Crystal  Space group  Theory  Result
C₁₁H₆ClMnO₄S  P1̄  r2SCAN+rVV10  net magnetic moment 0.0 μB/atom
YInGe₂  P4/mmm  DFT (r2SCAN)  nearest neighbours (In–Ge) 3.07 Å; nearest neighbours (Y–Ge) 3.07 Å
Sr₂ZnIn₈  P4/mmm  DFT (r2SCAN)  states at the Fermi level per eV per atom of its element (Sr 4d) 0.46; states at the Fermi level per eV per atom of its element (Zn 3d) 0.014; states at the Fermi level per eV per atom of its element (In 5s) 0.10; states at the Fermi level per eV per atom of its element (In 5p) 0.37
C₁₄H₁₃CuN₃OS  P1̄  r2SCAN+rVV10  volume 10 Å³/atom
Zr₂Pd₃Ga₄  Cmce  DFT (r2SCAN)  permittivity at 633 nm (ε1) -3.7; permittivity at 633 nm (ε2) 17
Ti5CO2N2  R-3m  DFT (r2SCAN)  electrons per atom (filled shells, N 2p) 4.2; band centre from the Fermi level (filled shells, N 2p) -5.76 eV
Y2Ni3Si5  Ibam  DFT (r2SCAN)  bulk modulus 143 GPa
BaIr₃Ga₂  P6/mmm  DFT (r2SCAN)  mean Bader charge (Ba) 1.28 e; mean Bader charge (Ir) -0.81 e; mean Bader charge (Ga) 0.57 e